DFT results

1. BaGeTeO6 (P312), at 300 K: r2SCAN a-axis κ_ph within one 100 nm crystallite 7.3 W/m·K, intragrain lattice thermal conductivity along b for a grain size of 100 nm 7.3 W/m·K, intragranular κ_lat along the c axis (grain size 100 nm) 2.9 W/m·K